Relaxed structures from a DFT study of Ni on W's site beside a vacancy of S in free-standing monolayer 2H-WS2

They can include metastable forms and reference structures, such as a clean host or a free molecule. Learned potentials proposed many of the starting structures, and made any amorphous part.

A slab (NiS71W35, charge -1, net moment 3 μB), relaxed in r2SCAN+rVV10:
107
Lattice="19.0199 0 0 -9.5099 16.4717 0 0 0 19" pbc="T T F"
S 3.154 1.833 7.936
S 15.864 1.832 7.937
S -1.602 4.605 7.918
S 1.601 4.606 7.917
S -7.852 15.499 7.873
S -4.722 15.543 7.947
S 4.72 15.543 7.948
S 7.85 15.498 7.873
S 6.335 1.843 7.978
S 9.509 1.839 7.996
S 12.684 1.843 7.979
S 4.756 4.58 7.986
S 7.924 4.578 8.004
S 11.095 4.578 8.004
S 14.263 4.579 7.986
S -3.176 7.326 7.983
S -0.001 7.348 7.96
S 3.174 7.326 7.983
S 6.339 7.318 8
S 9.509 7.315 8.005
S 12.679 7.317 8
S -4.752 10.057 7.989
S -1.586 10.072 7.98
S 1.584 10.072 7.98
S 4.75 10.057 7.989
S 7.922 10.053 7.99
S 11.097 10.053 7.99
S -6.319 12.783 7.96
S -3.159 12.804 7.976
S -0.001 12.813 7.981
S 3.157 12.804 7.976
S 6.317 12.783 7.96
S 9.509 12.79 7.952
S -1.578 15.56 7.981
S 1.576 15.56 7.981
S -0.001 1.683 8.109
Ni 9.508 16.207 9.337
W -1.521 2.814 9.432
W 1.52 2.814 9.432
W 6.338 0.004 9.532
W 9.509 0.003 9.55
W 12.68 0.003 9.532
W 4.727 2.745 9.527
W 14.292 2.744 9.528
W -3.156 5.491 9.54
W -0.001 5.498 9.5
W 3.155 5.491 9.54
W -1.585 8.24 9.538
W 1.583 8.24 9.538
W -6.334 10.978 9.546
W -3.167 10.981 9.547
W -0.001 10.984 9.544
W 3.166 10.981 9.547
W 6.332 10.977 9.546
W 9.509 10.982 9.541
W -7.914 13.715 9.493
W -4.749 13.723 9.525
W -1.584 13.728 9.543
W 1.582 13.728 9.543
W 4.747 13.722 9.526
W 7.913 13.715 9.493
W -6.329 16.461 9.471
W 6.327 16.46 9.472
W 7.915 2.744 9.557
W 11.103 2.744 9.558
W 6.331 5.489 9.561
W 9.509 5.488 9.568
W 12.688 5.489 9.561
W -4.75 8.233 9.557
W 4.749 8.233 9.556
W 7.922 8.233 9.563
W 11.097 8.233 9.563
S 3.04 1.832 11.029
S 15.978 1.831 11.03
S -7.956 15.623 10.979
S 7.954 15.622 10.98
S 6.305 1.828 11.103
S 9.509 1.829 11.117
S 12.714 1.828 11.103
S -1.531 4.548 11.079
S 1.53 4.548 11.079
S 4.728 4.561 11.104
S 7.915 4.57 11.124
S 11.103 4.57 11.124
S 14.29 4.561 11.105
S -3.156 7.313 11.11
S -0.001 7.311 11.086
S 3.154 7.312 11.109
S 6.331 7.319 11.124
S 9.509 7.321 11.127
S 12.687 7.319 11.124
S -4.751 10.069 11.114
S -1.583 10.065 11.107
S 1.581 10.065 11.107
S 4.75 10.069 11.114
S 7.925 10.076 11.113
S 11.094 10.076 11.113
S -6.347 12.827 11.087
S -3.174 12.817 11.103
S -0.001 12.815 11.107
S 3.172 12.817 11.103
S 6.345 12.826 11.087
S 9.509 12.842 11.071
S -4.772 15.566 11.071
S -1.594 15.561 11.104
S 1.592 15.561 11.104
S 4.77 15.565 11.072

A slab (NiS71W35, charge -1, net moment 1 μB), relaxed in r2SCAN+rVV10:
107
Lattice="19.0199 0 0 -9.5099 16.4717 0 0 0 19" pbc="T T F"
S 7.711 15.479 7.758
S 15.826 1.866 7.938
S 12.654 1.846 8.019
S 1.596 4.537 8.029
S -1.589 4.557 8.001
S 14.251 4.595 8.033
S 0 7.306 8.049
S 4.741 10.047 8.048
S 7.926 10.073 8.039
S 3.134 12.788 8.021
S 6.294 12.775 7.977
S 9.537 12.854 8
S 4.659 15.541 7.953
S 1.553 15.552 8.036
S 3.171 1.817 8.072
S 6.336 1.838 8.077
S 9.497 1.839 8.065
S 4.753 4.57 8.081
S 7.918 4.583 8.076
S 11.084 4.59 8.059
S -3.171 7.314 8.051
S 3.167 7.298 8.067
S 6.336 7.32 8.069
S 9.507 7.331 8.066
S 12.675 7.333 8.06
S 1.576 10.047 8.054
S -4.747 10.061 8.065
S -1.585 10.055 8.06
S 11.101 10.081 8.053
S -6.296 12.804 8.061
S -3.156 12.803 8.069
S -0.01 12.799 8.057
S -7.883 15.545 8.091
S -4.727 15.554 8.074
S -1.582 15.554 8.067
S -0.007 1.583 8.206
W 15.814 0.02 9.412
W -1.571 2.73 9.499
W 4.735 13.727 9.542
W 7.885 13.8 9.455
W 6.36 0.002 9.637
W 9.512 0.001 9.621
W 12.661 0.003 9.572
W 1.526 2.739 9.57
W 4.748 2.747 9.641
W 14.266 2.746 9.561
W 7.922 2.751 9.638
W 11.096 2.752 9.612
W -3.158 5.47 9.599
W -0.002 5.452 9.592
W 3.152 5.468 9.632
W 6.335 5.497 9.639
W 9.508 5.501 9.63
W 12.679 5.498 9.614
W -4.75 8.228 9.623
W -1.585 8.218 9.615
W 1.58 8.218 9.619
W 4.747 8.232 9.626
W 7.922 8.254 9.621
W 11.093 8.254 9.622
W -6.333 10.983 9.624
W -3.161 10.971 9.63
W 0 10.968 9.621
W 3.161 10.976 9.606
W 6.332 10.99 9.588
W 9.505 11.023 9.587
W -7.882 13.746 9.591
W -4.727 13.723 9.636
W -1.576 13.72 9.63
W 1.581 13.722 9.604
Ni 0.459 0.082 9.725
W -6.292 16.464 9.655
S 8.093 15.748 10.82
S 12.703 1.826 11.147
S 15.917 1.803 11.066
S -1.555 4.49 11.139
S 6.361 12.876 11.09
S 9.468 12.912 11.093
S 4.798 15.579 11.073
S 6.338 1.834 11.203
S 9.522 1.834 11.186
S 3.103 1.85 11.178
S 1.528 4.513 11.177
S 4.744 4.577 11.2
S 7.926 4.585 11.198
S 11.102 4.579 11.181
S 14.276 4.553 11.152
S -3.161 7.288 11.176
S -0.005 7.281 11.166
S 3.157 7.305 11.189
S 6.339 7.339 11.191
S 9.507 7.341 11.186
S 12.678 7.325 11.183
S -1.578 10.044 11.185
S -4.752 10.057 11.187
S 1.588 10.054 11.179
S 4.757 10.083 11.17
S 7.926 10.111 11.159
S 11.073 10.101 11.172
S -6.334 12.816 11.183
S -3.152 12.798 11.198
S 0.015 12.802 11.182
S 3.186 12.822 11.151
S -7.827 15.576 11.242
S -4.706 15.552 11.206
S -1.564 15.553 11.194
S 1.603 15.556 11.165

A slab (NiS71W35, charge -1, net moment 3 μB), relaxed in r2SCAN+rVV10:
107
Lattice="19.0199 0 0 -9.5099 16.4717 0 0 0 19" pbc="T T F"
S 3.142 1.853 7.926
S 15.877 1.852 7.927
S -1.594 4.619 7.902
S 1.593 4.617 7.903
S -0.001 7.362 7.945
S -6.312 12.774 7.928
S 6.309 12.773 7.928
S 9.509 12.761 7.923
S -7.89 15.507 7.89
S -4.723 15.539 7.916
S 4.722 15.539 7.917
S 7.888 15.506 7.891
S 6.332 1.84 7.968
S 9.509 1.837 7.984
S 12.685 1.84 7.968
S 4.753 4.583 7.972
S 7.922 4.573 7.99
S 11.096 4.573 7.99
S 14.265 4.582 7.972
S -3.175 7.332 7.966
S 3.173 7.332 7.966
S 6.337 7.312 7.982
S 9.509 7.306 7.988
S 12.681 7.312 7.983
S 7.917 10.04 7.969
S 11.101 10.04 7.969
S -4.749 10.056 7.969
S -1.585 10.08 7.963
S 1.583 10.08 7.963
S 4.747 10.056 7.969
S -3.158 12.808 7.961
S -0.001 12.819 7.966
S 3.156 12.807 7.961
S -1.58 15.564 7.969
S 1.578 15.564 7.969
S -0.002 1.658 8.144
Ni 9.508 15.96 9.324
W 1.517 2.848 9.436
W -1.519 2.851 9.436
W 3.209 0 9.451
W 6.329 -0.001 9.519
W 9.509 0.004 9.537
W 12.689 -0.001 9.519
W 4.724 2.748 9.512
W 7.914 2.741 9.545
W 11.104 2.74 9.545
W 14.294 2.747 9.513
W -3.154 5.5 9.524
W -0.001 5.514 9.485
W 3.152 5.5 9.525
W 6.329 5.487 9.546
W 12.689 5.487 9.546
W -4.751 8.235 9.539
W 4.749 8.234 9.539
W 7.92 8.225 9.544
W 11.098 8.225 9.544
W -1.587 8.251 9.522
W 1.585 8.251 9.522
W -6.333 10.974 9.525
W -3.169 10.984 9.529
W -0.001 10.991 9.529
W 3.166 10.984 9.529
W 6.331 10.974 9.525
W 9.509 10.964 9.517
W -4.756 13.724 9.506
W -1.584 13.732 9.529
W 1.582 13.732 9.529
W 4.753 13.724 9.506
W 7.9 13.676 9.466
W 11.118 13.676 9.466
W 6.298 16.47 9.453
W 9.509 5.482 9.553
S -8.01 15.634 10.902
S 8.006 15.634 10.903
S 3.032 1.839 11.011
S 15.987 1.839 11.011
S 9.509 12.817 11.046
S 6.301 1.826 11.088
S 9.509 1.828 11.105
S 12.717 1.826 11.089
S -1.528 4.575 11.078
S 1.527 4.574 11.077
S 4.726 4.564 11.09
S 7.914 4.567 11.11
S 11.104 4.567 11.11
S 14.292 4.563 11.09
S -3.157 7.321 11.093
S -0.001 7.327 11.071
S 3.155 7.321 11.093
S 6.33 7.317 11.107
S 9.509 7.316 11.11
S 12.688 7.317 11.107
S -4.752 10.07 11.096
S -1.584 10.073 11.091
S 1.582 10.073 11.091
S 4.75 10.069 11.096
S 7.923 10.067 11.091
S 11.095 10.067 11.091
S -6.346 12.821 11.073
S -3.178 12.82 11.084
S -0.001 12.819 11.093
S 3.175 12.82 11.084
S 6.344 12.821 11.073
S -4.783 15.559 11.067
S -1.597 15.562 11.091
S 1.595 15.562 11.091
S 4.779 15.558 11.068

A slab (NiS71W35, charge -1, net moment 5 μB), relaxed in r2SCAN+rVV10:
107
Lattice="19.0199 0 0 -9.5099 16.4717 0 0 0 19" pbc="T T F"
S 3.155 1.844 7.946
S 15.863 1.843 7.946
S -1.597 4.603 7.933
S 1.597 4.602 7.935
S 9.509 12.793 7.944
S -7.844 15.509 7.875
S 7.843 15.51 7.876
S 6.338 1.839 7.988
S 9.509 1.836 8
S 12.68 1.838 7.987
S 4.754 4.58 7.993
S 7.923 4.577 8.004
S 11.094 4.577 8.004
S 14.264 4.58 7.992
S -3.174 7.326 7.988
S 0 7.338 7.981
S 3.173 7.326 7.99
S 6.338 7.318 7.999
S 9.509 7.316 8.001
S 12.68 7.318 7.998
S -4.749 10.059 7.988
S -1.584 10.068 7.987
S 1.583 10.068 7.988
S 4.748 10.059 7.989
S 7.919 10.055 7.985
S 11.099 10.055 7.984
S -6.315 12.786 7.956
S -3.156 12.803 7.98
S -0.001 12.809 7.988
S 3.155 12.802 7.981
S 6.314 12.786 7.957
S -4.716 15.544 7.953
S 4.715 15.544 7.954
S -1.576 15.557 7.988
S 1.575 15.557 7.988
S -0.001 1.724 8.125
Ni 9.51 16.194 9.311
W 6.343 0 9.541
W 12.676 0 9.541
W 4.735 2.742 9.54
W 14.283 2.742 9.539
W -1.574 2.826 9.477
W 1.57 2.823 9.477
W -3.16 5.495 9.547
W -0.001 5.49 9.522
W 3.158 5.495 9.549
W -1.587 8.24 9.548
W 1.585 8.24 9.549
W -6.334 10.98 9.542
W -3.167 10.98 9.55
W 6.332 10.98 9.543
W 9.509 10.985 9.532
W -7.914 13.714 9.486
W -4.747 13.722 9.528
W -1.583 13.725 9.549
W 1.581 13.725 9.55
W 4.746 13.722 9.529
W 7.914 13.714 9.487
W -6.319 16.454 9.484
W 6.317 16.453 9.485
W 9.509 0.001 9.556
W 7.918 2.744 9.561
W 11.1 2.744 9.561
W 6.334 5.49 9.563
W 9.509 5.49 9.566
W 12.684 5.49 9.561
W -4.753 8.236 9.556
W 4.751 8.236 9.558
W 7.923 8.236 9.558
W 11.096 8.236 9.558
W -0.001 10.981 9.552
W 3.166 10.98 9.551
S 3.072 1.819 11.047
S 15.945 1.819 11.046
S -7.965 15.621 10.981
S 7.964 15.621 10.982
S 6.315 1.826 11.11
S 9.509 1.829 11.121
S 12.703 1.827 11.109
S -1.553 4.565 11.103
S 1.55 4.564 11.103
S 4.737 4.566 11.111
S 7.919 4.573 11.125
S 11.1 4.573 11.124
S 14.281 4.566 11.109
S -3.165 7.319 11.114
S -0.001 7.314 11.1
S 3.163 7.319 11.116
S 6.336 7.323 11.123
S 9.509 7.326 11.123
S 12.682 7.323 11.121
S -4.756 10.072 11.113
S -1.585 10.066 11.114
S 1.583 10.066 11.115
S 4.754 10.072 11.115
S 7.927 10.08 11.106
S 11.092 10.079 11.106
S -6.35 12.828 11.085
S -3.174 12.814 11.106
S -0.001 12.812 11.115
S 3.173 12.814 11.107
S 6.349 12.828 11.086
S 9.51 12.841 11.063
S -4.766 15.557 11.083
S -1.59 15.556 11.112
S 1.589 15.556 11.112
S 4.764 15.557 11.084

A slab (NiS71W35, charge -1, net moment 1 μB), relaxed in HSE06:
107
Lattice="18.9535 0 0 -9.4768 16.4142 0 0 0 19" pbc="T T F"
S 3.179 1.847 7.904
S 15.774 1.846 7.909
S -1.605 4.582 7.915
S 1.604 4.583 7.913
S -6.283 12.724 7.928
S 6.282 12.724 7.929
S 9.476 12.727 7.941
S -7.86 15.447 7.903
S 7.859 15.446 7.906
S -4.708 15.487 7.915
S 4.709 15.488 7.918
S 6.322 1.838 7.956
S 9.477 1.832 7.97
S 12.632 1.838 7.959
S 4.746 4.579 7.965
S 7.899 4.565 7.979
S 11.055 4.564 7.98
S 14.207 4.578 7.969
S -3.161 7.303 7.966
S -0.001 7.306 7.954
S 3.161 7.304 7.964
S 6.317 7.295 7.978
S 9.477 7.29 7.984
S 12.636 7.294 7.98
S -4.729 10.017 7.968
S -1.577 10.032 7.962
S 1.576 10.032 7.962
S 4.729 10.018 7.968
S 7.891 10.013 7.97
S 11.062 10.012 7.97
S -3.145 12.757 7.955
S 0 12.766 7.959
S 3.145 12.758 7.956
S -1.572 15.505 7.955
S 1.572 15.505 7.956
S -0.001 1.605 8.31
W 3.207 0.039 9.44
W 15.746 0.039 9.444
W -1.587 2.79 9.431
W 1.587 2.79 9.428
Ni 9.477 15.808 9.364
W 9.476 0.003 9.52
W 4.727 2.748 9.503
W 7.894 2.736 9.528
W 11.059 2.736 9.529
W 14.226 2.748 9.507
W -3.152 5.484 9.525
W 0 5.466 9.494
W 3.152 5.484 9.522
W 6.316 5.474 9.534
W 9.477 5.469 9.541
W 12.637 5.474 9.537
W -4.732 8.204 9.534
W -1.578 8.21 9.52
W 1.578 8.21 9.519
W 4.732 8.204 9.533
W 7.894 8.202 9.538
W 11.059 8.202 9.538
W -6.305 10.933 9.522
W -3.153 10.94 9.522
W 0 10.945 9.521
W 3.152 10.94 9.522
W 6.305 10.933 9.522
W 9.477 10.929 9.518
W -7.85 13.625 9.473
W 7.849 13.625 9.474
W -4.734 13.672 9.497
W -1.576 13.681 9.515
W 1.576 13.681 9.515
W 4.734 13.672 9.499
W -3.161 16.412 9.502
W 3.161 16.412 9.505
S -7.951 15.566 10.911
S 7.951 15.567 10.914
S 3.089 1.828 11.027
S 15.864 1.829 11.031
S 9.477 12.777 11.039
S -4.76 15.512 11.042
S 4.759 15.511 11.045
S 6.297 1.82 11.067
S 9.476 1.821 11.084
S 12.655 1.82 11.07
S -1.549 4.536 11.059
S 1.55 4.535 11.057
S 4.725 4.557 11.077
S 7.892 4.554 11.093
S 11.06 4.554 11.095
S 14.228 4.558 11.081
S -3.147 7.295 11.089
S 0 7.28 11.065
S 3.147 7.294 11.087
S 6.311 7.294 11.095
S 9.476 7.294 11.097
S 12.642 7.295 11.097
S -4.729 10.032 11.086
S -1.575 10.031 11.081
S 1.575 10.031 11.081
S 4.729 10.031 11.086
S 7.894 10.034 11.084
S 11.059 10.034 11.084
S -6.305 12.768 11.071
S -3.159 12.774 11.069
S -0.001 12.772 11.076
S 3.159 12.773 11.07
S 6.306 12.767 11.072
S -1.588 15.507 11.071
S 1.586 15.507 11.072

A slab (NiS71W35, charge -1, net moment 3 μB), relaxed in HSE06:
107
Lattice="18.9535 0 0 -9.4768 16.4142 0 0 0 19" pbc="T T F"
S 3.145 1.824 7.947
S 15.809 1.824 7.947
S -1.601 4.604 7.923
S 1.601 4.604 7.923
S -7.799 15.435 7.869
S 7.798 15.434 7.869
S 6.315 1.837 7.987
S 9.477 1.833 8.005
S 12.639 1.837 7.987
S 4.741 4.566 7.996
S 7.897 4.564 8.014
S 11.057 4.564 8.014
S 14.213 4.566 7.996
S -3.166 7.305 7.995
S 0 7.331 7.97
S 3.166 7.305 7.995
S 6.318 7.293 8.012
S 9.477 7.29 8.017
S 12.635 7.293 8.012
S -4.734 10.022 8
S -1.58 10.039 7.992
S 1.579 10.04 7.992
S 4.733 10.022 8
S 7.894 10.015 8.003
S 11.06 10.016 8.003
S -6.295 12.734 7.971
S 6.295 12.733 7.971
S 9.477 12.737 7.96
S -3.146 12.758 7.987
S 0 12.769 7.992
S 3.145 12.758 7.987
S -4.694 15.485 7.956
S -1.569 15.505 7.99
S 1.569 15.505 7.99
S 4.694 15.485 7.956
S 0 1.69 8.126
Ni 9.476 16.099 9.324
W -1.516 2.824 9.432
W 1.517 2.824 9.432
W 6.321 0.004 9.537
W 12.633 0.004 9.537
W 4.713 2.737 9.53
W 14.24 2.737 9.53
W -3.146 5.476 9.547
W 0 5.487 9.503
W 3.146 5.476 9.547
W -1.579 8.215 9.545
W 1.579 8.215 9.545
W 9.477 10.94 9.548
W -4.729 13.673 9.531
W -1.577 13.68 9.55
W 1.577 13.68 9.55
W 4.728 13.673 9.531
W 7.889 13.659 9.497
W 11.064 13.66 9.497
W -6.297 16.393 9.473
W 6.297 16.392 9.473
W 9.477 0.004 9.555
W 7.889 2.735 9.562
W 11.064 2.735 9.562
W 6.31 5.47 9.567
W 9.477 5.469 9.575
W 12.644 5.47 9.567
W -4.734 8.206 9.565
W 4.734 8.206 9.565
W 7.895 8.203 9.571
W 11.058 8.203 9.571
W -6.31 10.937 9.553
W -3.156 10.943 9.554
W 0 10.947 9.552
W 3.155 10.943 9.554
W 6.31 10.936 9.553
S 3.032 1.826 11.022
S 15.922 1.825 11.022
S -7.909 15.562 10.984
S 7.907 15.561 10.984
S 6.284 1.822 11.102
S 9.477 1.823 11.117
S 12.67 1.822 11.102
S -1.524 4.542 11.082
S 1.525 4.542 11.081
S 4.713 4.544 11.106
S 14.241 4.544 11.106
S 7.888 4.554 11.126
S 11.065 4.554 11.126
S -3.145 7.29 11.113
S 0 7.289 11.088
S 3.145 7.29 11.113
S 6.31 7.293 11.127
S 9.477 7.294 11.131
S 12.644 7.293 11.127
S -4.734 10.035 11.118
S -1.577 10.032 11.11
S 1.576 10.032 11.11
S 4.733 10.034 11.118
S 7.897 10.039 11.115
S 11.056 10.039 11.116
S -6.325 12.78 11.088
S -3.161 12.772 11.106
S 0 12.771 11.11
S 3.161 12.772 11.105
S 6.324 12.78 11.087
S 9.477 12.792 11.074
S -4.748 15.51 11.072
S -1.586 15.507 11.105
S 1.585 15.507 11.105
S 4.747 15.51 11.072

A slab (NiS71W35, charge -1, net moment 3 μB), relaxed in HSE06:
107
Lattice="18.9535 0 0 -9.4768 16.4142 0 0 0 19" pbc="T T F"
S 3.133 1.846 7.927
S 15.821 1.844 7.928
S -1.592 4.608 7.896
S 1.594 4.605 7.898
S 0.001 7.342 7.94
S -6.29 12.728 7.934
S 6.289 12.727 7.935
S 9.476 12.715 7.933
S -7.868 15.455 7.901
S -4.708 15.485 7.922
S 4.708 15.484 7.923
S 7.869 15.454 7.904
S 6.312 1.833 7.969
S 9.476 1.83 7.985
S 12.641 1.832 7.969
S 4.739 4.567 7.972
S 7.896 4.557 7.992
S 11.058 4.556 7.991
S 14.215 4.566 7.971
S -3.164 7.307 7.965
S 3.164 7.306 7.966
S 6.316 7.287 7.985
S 9.477 7.28 7.991
S 12.637 7.286 7.984
S -4.732 10.021 7.972
S -1.58 10.046 7.963
S 1.58 10.046 7.963
S 4.732 10.02 7.972
S 7.89 10.004 7.974
S 11.063 10.004 7.973
S -3.148 12.764 7.964
S 0 12.775 7.968
S 3.148 12.763 7.964
S -1.574 15.509 7.97
S 1.573 15.509 7.971
S -0.001 1.689 8.088
Ni 9.477 15.908 9.338
W -1.505 2.842 9.422
W 1.504 2.837 9.421
W 3.195 0.001 9.451
W 6.308 -0.001 9.517
W 9.476 0.003 9.534
W 12.645 -0.001 9.517
W 4.709 2.739 9.508
W 7.887 2.731 9.542
W 11.066 2.731 9.542
W 14.244 2.739 9.507
W -3.143 5.48 9.518
W 0.001 5.498 9.471
W 3.143 5.48 9.52
W 6.308 5.467 9.543
W 12.646 5.467 9.542
W -4.733 8.205 9.535
W -1.58 8.222 9.515
W 1.58 8.222 9.516
W 4.733 8.205 9.536
W 7.894 8.195 9.543
W 11.06 8.195 9.543
W -6.309 10.933 9.524
W -3.157 10.945 9.526
W 3.156 10.945 9.527
W 6.309 10.933 9.525
W 9.477 10.922 9.519
W 0 10.952 9.525
W 7.873 13.624 9.472
W 11.08 13.625 9.471
W -4.739 13.676 9.506
W -1.579 13.684 9.526
W 1.578 13.684 9.526
W 4.738 13.675 9.507
W 6.281 16.41 9.454
W 9.477 5.462 9.551
S -7.978 15.572 10.909
S 7.976 15.57 10.912
S 3.02 1.838 10.999
S 15.934 1.837 10.997
S 9.477 12.767 11.045
S 6.279 1.82 11.08
S 9.477 1.821 11.097
S 12.674 1.82 11.08
S 4.709 4.547 11.082
S 14.245 4.547 11.081
S -1.516 4.559 11.062
S 1.516 4.556 11.061
S 7.887 4.551 11.103
S 11.067 4.551 11.102
S -3.143 7.294 11.083
S 0 7.3 11.058
S 3.142 7.294 11.084
S 6.308 7.29 11.101
S 9.477 7.289 11.104
S 12.646 7.29 11.1
S -4.733 10.032 11.089
S -1.577 10.037 11.082
S 1.576 10.037 11.083
S 4.732 10.032 11.09
S 7.895 10.029 11.087
S 11.059 10.029 11.087
S -6.32 12.772 11.07
S -3.165 12.775 11.077
S -0.001 12.774 11.085
S 3.164 12.774 11.078
S 6.32 12.772 11.071
S -4.765 15.506 11.061
S -1.591 15.508 11.084
S 1.59 15.507 11.084
S 4.763 15.505 11.063

A slab (NiS71W35, charge -1, net moment 5 μB), relaxed in HSE06:
107
Lattice="18.9535 0 0 -9.4768 16.4142 0 0 0 19" pbc="T T F"
S -1.595 4.598 7.94
S 1.595 4.595 7.942
S -7.79 15.447 7.873
S 7.796 15.451 7.878
S 3.147 1.835 7.96
S 6.318 1.832 7.999
S 9.476 1.829 8.011
S 12.634 1.832 7.998
S 15.805 1.836 7.96
S 4.739 4.565 8.003
S 7.896 4.561 8.014
S 11.055 4.561 8.014
S 14.213 4.566 8.002
S -3.164 7.304 7.998
S 0 7.317 7.991
S 3.163 7.303 7.999
S 6.317 7.292 8.009
S 9.476 7.29 8.011
S 12.636 7.292 8.008
S -4.731 10.023 7.998
S -1.577 10.034 7.998
S 1.578 10.034 7.998
S 4.731 10.023 7.999
S 7.891 10.018 7.994
S 11.062 10.018 7.994
S -6.291 12.737 7.967
S 6.292 12.739 7.968
S 9.476 12.741 7.952
S -3.143 12.757 7.991
S 0 12.765 8
S 3.143 12.757 7.992
S -4.69 15.487 7.965
S -1.568 15.502 8
S 1.568 15.502 8
S 4.691 15.487 7.966
S -0.003 1.747 8.115
Ni 9.485 16.122 9.296
W 6.325 0 9.549
W 12.628 0 9.549
W 4.721 2.734 9.545
W 14.23 2.734 9.545
W -1.573 2.83 9.48
W 1.568 2.825 9.479
W -0.001 5.475 9.527
W -6.31 10.939 9.548
W 6.31 10.94 9.548
W 9.477 10.942 9.537
W -4.727 13.672 9.535
W 4.728 13.673 9.535
W 7.891 13.659 9.491
W 11.064 13.658 9.491
W -6.29 16.388 9.489
W 6.29 16.39 9.49
W 9.477 0.001 9.563
W 7.892 2.735 9.567
W 11.061 2.735 9.567
W -3.151 5.48 9.553
W 3.15 5.478 9.555
W 6.312 5.471 9.568
W 9.476 5.471 9.572
W 12.64 5.471 9.567
W -4.736 8.208 9.563
W -1.581 8.213 9.555
W 1.581 8.213 9.555
W 4.736 8.208 9.563
W 7.896 8.205 9.564
W 11.057 8.205 9.563
W -3.155 10.941 9.557
W 0 10.943 9.559
W 3.155 10.941 9.557
W -1.576 13.676 9.557
W 1.576 13.676 9.557
S 3.066 1.81 11.044
S 15.885 1.812 11.045
S -7.919 15.556 10.987
S 7.925 15.561 10.985
S 6.295 1.821 11.112
S 9.476 1.823 11.123
S 12.657 1.821 11.112
S -1.549 4.559 11.106
S 1.547 4.556 11.105
S 4.722 4.55 11.112
S 7.892 4.557 11.127
S 11.061 4.558 11.126
S 14.23 4.551 11.111
S -3.154 7.297 11.117
S 0 7.291 11.101
S 3.153 7.296 11.117
S 6.315 7.297 11.124
S 9.476 7.299 11.124
S 12.638 7.297 11.123
S -4.738 10.036 11.116
S -1.579 10.031 11.117
S 1.579 10.031 11.117
S 4.738 10.036 11.116
S 7.899 10.042 11.107
S 11.054 10.042 11.107
S -6.328 12.78 11.085
S -3.162 12.768 11.11
S 0 12.766 11.118
S 3.162 12.768 11.11
S 6.329 12.781 11.086
S 9.477 12.79 11.065
S -4.743 15.5 11.086
S -1.582 15.501 11.116
S 1.582 15.502 11.116
S 4.743 15.5 11.087

A slab (NiS71W35, charge -1, net moment 1 μB), relaxed in HSE06:
107
Lattice="18.9535 0 0 -9.4768 16.4142 0 0 0 19" pbc="T T F"
S -1.601 4.608 7.925
S 1.6 4.608 7.925
S -7.787 15.431 7.866
S 7.786 15.431 7.866
S 3.143 1.82 7.952
S 6.315 1.837 7.989
S 9.477 1.833 8.007
S 12.638 1.837 7.989
S 15.81 1.821 7.953
S 4.74 4.567 7.998
S 7.897 4.564 8.016
S 11.057 4.564 8.016
S 14.213 4.567 7.998
S -3.166 7.306 7.999
S 0 7.333 7.973
S 3.165 7.306 7.999
S 6.318 7.293 8.015
S 9.477 7.29 8.02
S 12.636 7.293 8.015
S -4.733 10.021 8.004
S -1.579 10.039 7.996
S 1.579 10.04 7.996
S 4.733 10.021 8.004
S 7.893 10.015 8.005
S 11.06 10.015 8.005
S -6.293 12.732 7.974
S 6.294 12.732 7.974
S 9.477 12.736 7.961
S -3.144 12.756 7.99
S 0 12.768 7.996
S 3.144 12.756 7.99
S -4.689 15.482 7.956
S -1.568 15.504 7.993
S 1.568 15.504 7.993
S 4.689 15.482 7.957
S -0.001 1.689 8.126
Ni 9.477 16.066 9.334
W -1.512 2.83 9.433
W 1.512 2.83 9.432
W 6.323 0.004 9.539
W 12.631 0.004 9.539
W 4.713 2.737 9.532
W 14.24 2.737 9.532
W 0 5.491 9.506
W -1.579 8.216 9.549
W 1.579 8.216 9.549
W -4.727 13.672 9.534
W 4.726 13.673 9.534
W 7.889 13.659 9.497
W 11.065 13.659 9.497
W -6.29 16.387 9.475
W 6.289 16.388 9.476
W 9.477 0.004 9.557
W 7.889 2.735 9.564
W 11.064 2.735 9.564
W -3.147 5.476 9.551
W 3.146 5.476 9.55
W 6.309 5.47 9.569
W 9.477 5.469 9.577
W 12.644 5.47 9.57
W -4.734 8.206 9.568
W 4.734 8.206 9.568
W 7.895 8.203 9.574
W 11.058 8.203 9.574
W -6.309 10.936 9.557
W -3.155 10.943 9.558
W 0 10.947 9.556
W 3.155 10.943 9.558
W 6.309 10.935 9.557
W 9.477 10.94 9.55
W -1.577 13.679 9.553
W 1.576 13.679 9.553
S 3.031 1.826 11.021
S 15.922 1.826 11.022
S -7.904 15.564 10.981
S 7.903 15.564 10.982
S 6.283 1.823 11.104
S 9.476 1.824 11.12
S 12.67 1.823 11.104
S -1.523 4.543 11.087
S 1.523 4.543 11.086
S 4.713 4.543 11.108
S 14.24 4.544 11.109
S 7.888 4.553 11.128
S 11.065 4.553 11.128
S -3.145 7.29 11.116
S 0 7.29 11.092
S 3.145 7.29 11.116
S 6.31 7.292 11.13
S 9.477 7.294 11.134
S 12.643 7.292 11.13
S -4.734 10.034 11.122
S -1.577 10.032 11.115
S 1.577 10.032 11.115
S 4.733 10.034 11.122
S 7.898 10.039 11.118
S 11.056 10.039 11.118
S -6.324 12.78 11.089
S -3.16 12.772 11.109
S 0 12.771 11.114
S 3.16 12.772 11.109
S 6.325 12.78 11.089
S 9.477 12.793 11.075
S -4.742 15.508 11.076
S -1.585 15.507 11.108
S 1.584 15.507 11.108
S 4.742 15.508 11.076
